Calculated properties

ωB97X-D3(BJ) gives the product complex of the gas-phase ligand exchange TaHBr4 + AlH3 → TaH2Br3 + AlH2Br (singlet) a length of the Ta–Br bond that is cleaved in the reaction of 4.34 Å, a Ta–Br Mayer BO (bond cleaved in the reaction) of 0.00, a length of the Al–H bond that is cleaved in the reaction of 1.71 Å, an Al–H Mayer BO (bond cleaved in the reaction) of 0.41, a tantalum–hydrogen distance for the bond that the reaction forms of 1.87 Å and a Mayer bond order of the Ta–H bond formed in the reaction of 0.51.
ωB97X-D3(BJ) predicts that the transition state of the gas-phase protolysis TaBr4I + HI → TaBr3I2 + HBr (singlet path) has a breaking Ta–Br bond length of 2.70 Å, a breaking-bond Ta-Br MBO of 0.66, a breaking H–I bond length of 1.84 Å, a breaking-bond H-I MBO of 0.51, an interatomic distance R(Ta-I) of the incipient bond of 2.90 Å and a Mayer bond order of the forming Ta-I bond of 0.66.
ωB97X-D3(BJ) predicts that the saddle point for the gas-phase TaBr5 + SiH(CH3)3 → TaHBr4 + SiBr(CH3)3 ligand-exchange reaction (singlet pathway) has a breaking Ta–Br bond length of 2.64 Å, a breaking-bond Ta-Br MBO of 0.64, a breaking Si–H bond length of 1.80 Å, a breaking-bond Si-H MBO of 0.29, an interatomic distance R(Ta-H) of the incipient bond of 1.80 Å and a Mayer bond order of the forming Ta-H bond of 0.59.